1. Ti$_{6}$GaSn$_{2}$ (space group P31m, No. 157), V$_\text{Sn}^{0}$ center, calculated in a cell of 27 atoms: DFT-r2SCAN D(E) averaged from about 0.4 eV below to about 0.4 eV above E$_{F}$ 1.018 states/eV per atom
2. B2 TiCo, In$_\text{Ti}$ center, 1 of 16 replaced: r2SCAN+rVV10 D(E) averaged from about 0.4 eV below to about 0.4 eV above E$_{F}$ 0.556 states/eV per atom, spin polarization near the Fermi level 68.29 %, total magnetic moment per cell 14.11 μB, maximum local spin moment 1.414 μB
3. Pt4S3Se3Te2 (space group Cm): rVV10 D(E) averaged from about 0.4 eV below to about 0.4 eV above E$_{F}$ 0.358 states/eV per atom, G$_{Hill}$ 29.87 GPa, VRH Young's modulus 75.22 GPa, Poisson's ratio ν$_{H}$ in the Hill approximation 0.259
4. RuIr7 (space group Fm-3m), neutral Ru vacancy, 32-atom cell: OFR2 D(E) averaged from about 0.4 eV below to about 0.4 eV above E$_{F}$ 0.932 states/eV per atom
5. rocksalt scandium monosulfide (space group Fm$\bar{3}$m, No. 225): DFT (LDA) D(E) averaged from about 0.4 eV below to about 0.4 eV above E$_{F}$ 0.565 states/eV per atom
6. Nb$_{2}$RhAu$_{2}$ (space group Immm, No. 71), Nb$_\text{Au}^{0}$ center, calculated in a cell of 35 atoms: DFT-PBEsol D(E) averaged from about 0.4 eV below to about 0.4 eV above E$_{F}$ 0.722 states/eV per atom
7. In$_{4}$AlN$_{2}$As$_{3}$ (space group P1, No. 1), O$_\text{i}^{0}$ center, calculated in a cell of 30 atoms: DFT-PBEsol D(E) averaged from about 0.4 eV below to about 0.4 eV above E$_{F}$ 0.108 states/eV per atom
8. RuCuZn2 (space group C2/m), neutral Zn-on-Cu antisite, 36-atom cell: DFT-HSE06 D(E) averaged from about 0.4 eV below to about 0.4 eV above E$_{F}$ 0.372 states/eV per atom